Computed values

ZnSc2GeN4 [I-4] by PET-MAD-S 1.6 (machine-learned potential) => bulk modulus 156 GPa
Ni<sub>3</sub>Ta [Fmmm] by PET-OMAD-S (machine-learned potential) => bulk modulus 225 GPa
RbAgS [P-6m2] by MACE-MPA-0 (machine-learned potential) => bulk modulus 32 GPa
AlZnSrBa [R3m] by PET-OMat-S (machine-learned potential) => bulk modulus 21 GPa
CsVOCl4 [C2] by PBEsol => bulk modulus 8 GPa
Nb<sub>2</sub>TaTiGe<sub>2</sub> [P4mm] by SevenNet-0 (machine-learned potential) (remark: doubtful: the cell is unstable against strain in DFT) => bulk modulus 187 GPa
Al<sub>4</sub>P<sub>2</sub>AsSb [Amm2] by PET-OMat-S+D3(BJ) (machine-learned potential) => bulk modulus 73 GPa
CrTi<sub>2</sub>Mo<sub>3</sub>V<sub>6</sub> [Immm] by PET-OMat-S (machine-learned potential) => bulk modulus 176 GPa
Tl<sub>3</sub>KSr<sub>2</sub>O<sub>4</sub> [Cm] by MACE-MPA-0+D3(BJ) (machine-learned potential) => bulk modulus 35 GPa
C<sub>3</sub>ClN [P2<sub>1</sub>/m] by rVV10 => bulk modulus 14 GPa
V4Cr2N3 [C2] by PET-OMat-S (machine-learned potential) => bulk modulus 266 GPa
K<sub>4</sub>STe [R-3m] by PET-OMat-S (machine-learned potential) => bulk modulus 15 GPa